Computed values

Q: What does scalar-relativistic PBE0 give for an isolated neutral Cu–Os atom pair (lowest electronic state found, head-on collision, by centre-of-mass energy) (remark: not checked against measurements)?
A: The distance of closest approach r0 at E = 300 eV is 0.866 angstrom, the distance of closest approach r0 at E = 1000 eV is 0.653 angstrom and the distance of closest approach r0 at E = 3000 eV is 0.4799 angstrom.

Task: estimate the scalar-relativistic MP2 result for an isolated pair of neutral F and K atoms (lowest electronic state found, head-on collision, by centre-of-mass energy) (remark: not checked against measurements).
Answer: distance of closest approach r0 at E = 1000 eV 0.366 angstrom and distance of closest approach r0 at E = 3000 eV 0.2243 angstrom